Calculated properties

Within r2SCAN+SOC + Boltzmann transport with a constant mean free path, LaIrSi-type BaPtAs (structure optimized with r2SCAN) (remark: the same calculation in r2SCAN missed its lab check; without dispersion, so weakly bound layers or chains may lie too far apart; the mean Hall coefficient's sign depends on the scattering that is assumed) is found to have an ordinary RH (295 K, B → 0) of 29.0 ×10⁻¹⁰ m³/C. Within RPBE//rev-vdW-DF2, the reaction H2* + Cl* → HCl* + H* on Cu(111) is found to have a ΔE‡ from the separately adsorbed reactants of 1.09 eV.